DFT results

r2SCAN + spin-orbit coupling gives Ca₂GeSe₃ (Immm) a undoped carriers of each sign (900 K) of 1.3e+16 per cm³.
r2SCAN + spin-orbit coupling predicts that MgZn2N2 (P-3m1) (remark: The undoped crystal's own electrons and holes change the coefficient by 10 μV/K or more up to 10¹⁸ per cm³ at 600 K and up to 10¹⁹ at 900 K, and the second set's often at heavier doping and lower temperature too. Those values, of which some even have their sign reversed, hang on the gap, and on giving electrons and holes the same relaxation time. r2SCAN usually makes a gap too narrow. HSE06 gives these bands a gap of 1.45 eV) has a undoped carriers of each sign (600 K) of 3.2e+16 per cm³ and a undoped carriers of each sign (900 K) of 5.8e+17 per cm³.
r2SCAN + spin-orbit coupling gives CdZn₂Te₃ (Cc) a undoped carriers of each sign (900 K) of 4.3e+15 per cm³.
r2SCAN + spin-orbit coupling predicts that Bi₄SeS₅ (C2/m) (remark: The undoped crystal's own electrons and holes change the coefficient by 10 μV/K or more up to 10¹⁸ per cm³ at 300 K, up to 10²⁰ at 600 K and up to 10²⁰ at 900 K, and the second set's often at heavier doping and lower temperature too. Those values, of which some even have their sign reversed, hang on the gap, and on giving electrons and holes the same relaxation time. r2SCAN usually makes a gap too narrow. HSE06 gives these bands a gap of 0.44 eV) has a undoped carriers of each sign (300 K) of 2.3e+17 per cm³, a undoped carriers of each sign (600 K) of 8.3e+18 per cm³ and a undoped carriers of each sign (900 K) of 3.9e+19 per cm³.
HSE06 + spin-orbit coupling predicts that Pd₅ZnSe (P4/mmm) has a undoped carriers of each sign (300 K) of 1.2e+21 per cm³, a undoped carriers of each sign (600 K) of 1.3e+21 per cm³ and a undoped carriers of each sign (900 K) of 1.4e+21 per cm³.
r2SCAN + spin-orbit coupling gives BaCaSi (P4/nmm) (remark: The undoped crystal's own electrons and holes change the coefficient by 10 μV/K or more up to 10¹⁸ per cm³ at 300 K, up to 10²⁰ at 600 K and up to 10²⁰ at 900 K, and the second set's often at heavier doping and lower temperature too. Those values, of which some even have their sign reversed, hang on the gap, and on giving electrons and holes the same relaxation time. r2SCAN usually makes a gap too narrow. HSE06 gives these bands a gap of 0.44 eV) a undoped carriers of each sign (300 K) of 2.1e+17 per cm³, a undoped carriers of each sign (600 K) of 5.2e+18 per cm³ and a undoped carriers of each sign (900 K) of 2.3e+19 per cm³.
HSE06 + spin-orbit coupling gives beta-MgAgSb (P4/nmm) a undoped carriers of each sign (300 K) of 4.8e+20 per cm³, a undoped carriers of each sign (600 K) of 4.9e+20 per cm³ and a undoped carriers of each sign (900 K) of 5.2e+20 per cm³.
r2SCAN + spin-orbit coupling predicts that half-Heusler TaCoSn (remark: The undoped crystal's own electrons and holes change the coefficient by 10 μV/K or more up to 10¹⁸ per cm³ at 900 K, and the second set's often at heavier doping and lower temperature too. Those values hang on the gap, and on giving electrons and holes the same relaxation time. HSE06 gives these bands a gap of 1.44 eV) has a undoped carriers of each sign (600 K) of 5.4e+15 per cm³ and a undoped carriers of each sign (900 K) of 5.1e+17 per cm³.